crystal; symmetry; case; functional; remark; result
Mg2CdZnO4; No. 6; biaxially strained by -2% in the (001) plane; PBE0@PBE; -; computed band gap 3.53 eV
ZrNbTi2Si4; No. 47; -; PET-OMat-S (machine-learned potential); -; lowest optical phonon at the zone centre (negative if imaginary) -88.44 cm⁻¹
Cu6AlSi; No. 25; -; SevenNet-l3i5 (machine-learned potential); without LO-TO splitting; highest zone-center phonon 307 cm⁻¹
Hf2Nb2CrN5; I4/mmm; -2.4% biaxial strain in the (001) plane; DFT (LDA); -; "density of states within about 0.2 eV of the Fermi level 0.403 states/eV per atom; spin polarisation near the Fermi level 14.27 %; largest spin moment on one atom 2.120 μB"